Simulation summary

Calculations on Fe₅VZr₄ [P4/mmm] with r2SCAN yield a relative change in magnetic moment per unit volumetric strain, (dM/M)/(dV/V) of 2.19 and a bulk modulus (K) of 116 GPa.
Calculations on Fe₂Rh₅Zn [I4/mmm] with r2SCAN yield a relative change in magnetic moment per unit volumetric strain, (dM/M)/(dV/V) of 0.75 and a bulk modulus (K) of 216 GPa.
Calculations on Ta3FeN [Cmcm] with r2SCAN yield a relative change in magnetic moment per unit volumetric strain, (dM/M)/(dV/V) of 2.83 and a bulk modulus (K) of 254 GPa.
With r2SCAN, we obtain for Ge₆Os₇Sc₄ [Im3̄m] a relative change in magnetic moment per unit volumetric strain, (dM/M)/(dV/V) of 13.8 and a bulk modulus (K) of 200 GPa.
With r2SCAN, we obtain for Ca₈Cr₃N₈ [C2/m] a relative change in magnetic moment per unit volumetric strain, (dM/M)/(dV/V) of 1.12 and a bulk modulus (K) of 79.7 GPa.
Calculations on B₇FeY₃ [Cmcm] with r2SCAN yield a relative change in magnetic moment per unit volumetric strain, (dM/M)/(dV/V) of 3.32 and a bulk modulus (K) of 169 GPa.
With r2SCAN, we obtain for AuPd₂Pt [P4/mmm] a relative change in magnetic moment per unit volumetric strain, (dM/M)/(dV/V) of 1.40 and a bulk modulus (K) of 193 GPa.
Calculations on Ca2FeO4 [Cmce] with r²SCAN+U yield a relative change in magnetic moment per unit volumetric strain, (dM/M)/(dV/V) of 0.23 and a bulk modulus (K) of 139 GPa.
Calculations on Co3Ni7 [C2/m] with r2SCAN yield a relative change in magnetic moment per unit volumetric strain, (dM/M)/(dV/V) of 0.50 and a bulk modulus (K) of 218 GPa.
With r2SCAN, we obtain for ScCoAl [Amm2] a relative change in magnetic moment per unit volumetric strain, (dM/M)/(dV/V) of 3.03 and a bulk modulus (K) of 108 GPa.
Calculations on AlFeIrRh [F4̄3m] with r2SCAN yield a relative change in magnetic moment per unit volumetric strain, (dM/M)/(dV/V) of 0.42 and a bulk modulus (K) of 230 GPa.
With r2SCAN, we obtain for FeMgRh₂ [Fm3̄m] a relative change in magnetic moment per unit volumetric strain, (dM/M)/(dV/V) of 0.44 and a bulk modulus (K) of 171 GPa.